Within rev-vdW-DF2//r²SCAN+rVV10, the reaction [C6H5N]H* + HfCp(NMe2)3 → [C6H5N]Hf(C5H5)(NMe2)2* + HNMe2 (HfCp(NMe2)3 = (cyclopentadienyl)tris(dimethylamido)hafnium) at a full inhibitor layer of aniline (bound by aniline → C6H6N* + ½ H2; 2.7 per nm²) on bare W(110) (1.48 nm² cell) (remark: not checked against measurements) is found to have an E_TS relative to the separated reactants of 0.94 eV, an activation energy E_a referenced to the adsorbed state of 1.76 eV, a ΔE_r for forming the adsorbed products from the non-interacting reactants of 0.62 eV and a ΔE_r for non-interacting reactants going to non-interacting products of 0.01 eV. Within r²SCAN+rVV10, the reaction O-H* + HfCpCl3 → O-Hf(C5H5)Cl2* + HCl (HfCpCl3 = trichloro(cyclopentadienyl)hafnium) at a full inhibitor layer of acetic acid (bound by AcOH + OH* → C2H3O2* + H2O; 6.7 per nm²), less one molecule per cell, on a-HfO2 with a surface OH coverage of 6.7 per nm² (1.19 nm² supercell) (remark: not checked against measurements; a surface atom is drawn up, over an unknown barrier; from a constrained structure, not a true saddle; one patch of a glass that a learned potential made) is found to have an E_TS relative to the separated reactants of 1.12 eV, an activation energy E_a referenced to the adsorbed state of 2.25 eV and a ΔE‡ shift of the TS level by the inhibitor (inhibited − uninhibited, best site on each) of 2.32 eV. The reaction [C4H9Si]H* + Hf(NMe2)4 → [C4H9Si]Hf(NMe2)3* + HNMe2 (Hf(NMe2)4 = tetrakis(dimethylamido)hafnium) at a full inhibitor layer of butylsilane (bound by SiH3(nBu) → SiC4H10* + H2; 6.3 per nm²), less one molecule per cell, on Ru(0001) (clean surface) (1.57 nm² supercell) was studied in rev-vdW-DF2//r²SCAN+rVV10 (remark: not checked against measurements; from a constrained structure, not a true saddle; the reference layer relaxed to a lower form), where its E_TS relative to the separated reactants equals 7.71 eV and its activation energy E_a referenced to the adsorbed state equals 8.26 eV. Within rev-vdW-DF2//r²SCAN+rVV10, the reaction CCTBA → Co2(CO)5(C6H10)* + CO* (CCTBA = dicobalt hexacarbonyl tert-butylacetylene) at a full inhibitor layer of aniline (bound by aniline → C6H6N* + ½ H2; 4.5 per nm²), less one molecule per cell, on bare TiN(100) slab (1.78 nm² supercell) (remark: not checked against measurements) is found to have an E_TS relative to the separated reactants of 0.99 eV, an activation energy E_a referenced to the adsorbed state of 1.71 eV, a ΔE‡ shift of the TS level by the inhibitor (inhibited − uninhibited, best site on each) of 2.39 eV and a ΔE_r for forming the adsorbed products from the non-interacting reactants of 0.98 eV. Within rev-vdW-DF2//r²SCAN+rVV10, the reaction Ru(EtCp)2 → C14H17Ru* + H* (by C-H scission; Ru(EtCp)2 = bis(ethylcyclopentadienyl)ruthenium) at a full inhibitor layer of isopropanol (bound by iPrOH → C3H7O* + ½ H2; 3.4 per nm²) on Cu(111) (clean surface) (1.48 nm² supercell) (remark: not checked against measurements; the inhibitors move aside, over an unknown barrier) is found to have an E_TS relative to the separated reactants of 1.62 eV, an activation energy E_a referenced to the adsorbed state of 2.18 eV, a ΔE‡ shift of the TS level by the inhibitor (inhibited − uninhibited, best site on each) of 1.28 eV and a ΔE_r for forming the adsorbed products from the non-interacting reactants of 1.02 eV. The reaction O-H* + Ru(tmm)(CO)3 → O-Ru(CO)3(tmm·H)* (Ru(tmm)(CO)3 = tricarbonyl(trimethylenemethane)ruthenium) at a full inhibitor layer of (dimethylamino)dimethyl(3,3,3-trifluoropropyl)silane (bound by SiMe2(C2H4CF3)(NMe2) + H* → SiC5H10F3* + C2H7N; 2.1 per nm²), less one molecule per cell, on amorphous SiO2 with 4.1 OH per nm² (1.45 nm² cell) was studied in r²SCAN+rVV10 (remark: not checked against measurements; one patch of a glass that a learned potential made; the slab has a lower form), where its E_TS relative to the separated reactants equals 0.67 eV, its activation energy E_a referenced to the adsorbed state equals 1.33 eV, its ΔE‡ shift of the TS level by the inhibitor (inhibited − uninhibited, best site on each) equals 0.50 eV and its ΔE_r for forming the adsorbed products from the non-interacting reactants equals -0.67 eV. The reaction O-[C6H11]* + MoO2Cl2 → O-MoOCl2(O[C6H11])* at a full inhibitor layer of 3-hexyne (bound by hexyne + H* → C6H11*; 2.7 per nm²), less one molecule per cell, on amorphous WO3 with 4.1 OH/nm² (model of the native oxide on W) (1.46 nm² supercell) was studied in r²SCAN+rVV10 (remark: not checked against measurements; one patch of a glass that a learned potential made), where its E_TS relative to the separated reactants equals 1.21 eV, its activation energy E_a referenced to the adsorbed state equals 1.86 eV and its ΔE_r for forming the adsorbed products from the non-interacting reactants equals -0.39 eV. The reaction MoF6 → MoF5* + F* at a full inhibitor layer of aniline (bound by aniline → C6H6N* + ½ H2; 2.6 per nm²) on Mo(110) (clean surface) (1.54 nm² supercell) was studied in rev-vdW-DF2//r²SCAN+rVV10 (remark: not checked against measurements; the inhibitors move aside, over an unknown barrier), where its E_TS relative to the separated reactants equals -0.35 eV, its ΔE‡ shift of the TS level by the inhibitor (inhibited − uninhibited, best site on each) equals 2.20 eV and its ΔE_r for forming the adsorbed products from the non-interacting reactants equals -1.35 eV. Within rev-vdW-DF2//r²SCAN+rVV10, the reaction O-H* + MoO2(acac)2 → O-MoO(OH)(acac)2* (MoO2(acac)2 = bis(acetylacetonato)dioxomolybdenum) on hydroxylated monoclinic ZrO2(-111), with 4.5 bridging OH per nm² (1.33 nm² cell) (remark: r2SCAN+rVV10 missed its lab check on barriers; crowded by its periodic images) is found to have an E_TS relative to the separated reactants of -0.39 eV. Within r²SCAN+rVV10, the reaction Mo(NMe2)3* + H2 → MoH(NMe2)2* + HNMe2 on β-Si3N4(0001) with 6.0 OH and 6.0 NH per nm², carrying the product of O-H* + Mo(NMe2)4 → O-Mo(NMe2)3* + HNMe2 (1.50 nm² supercell) (remark: not checked against measurements; the precursor's own reaction is doubtful; the slab has a lower form) is found to have an E_TS relative to the separated reactants of 1.04 eV, a ΔE_r for forming the adsorbed products from the non-interacting reactants of 0.23 eV, a ΔE_r for non-interacting reactants going to non-interacting products of 0.80 eV and an energy required to desorb the gaseous product of 0.57 eV. The reaction CoCp(CO)2 → Co(CO)2* + C5H5* (CoCp(CO)2 = dicarbonyl(cyclopentadienyl)cobalt) at a full inhibitor layer of acetylacetone (enol) (bound by Hacac → C5H7O2* + ½ H2; 2.7 per nm²), less one molecule per cell, on bare Co(0001) (1.47 nm² cell) was studied in rev-vdW-DF2//r²SCAN+rVV10 (remark: not checked against measurements; from a constrained structure, not a true saddle; other bonds change too), where its E_TS relative to the separated reactants equals -1.06 eV, its activation energy E_a referenced to the adsorbed state equals 1.05 eV and its ΔE‡ shift of the TS level by the inhibitor (inhibited − uninhibited, best site on each) equals 1.18 eV. Within HSE06-D3(BJ)//r²SCAN+rVV10, the reaction [C4H9O3P]* + HfCl4 → Cl* + [C4H9O3P]HfCl3* at a full inhibitor layer of butylphosphonic acid (bound by BuPO3H2 → PC4H10O3* + H*; 2.8 per nm²), less one molecule per cell, on Co native oxide surface model: wurtzite CoO(0001), 5.7 OH/nm², all bridging (1.40 nm² supercell) (remark: not checked against measurements; from a constrained structure, not a true saddle) is found to have an E_TS relative to the separated reactants of -2.34 eV and an activation energy E_a referenced to the adsorbed state of 0.93 eV.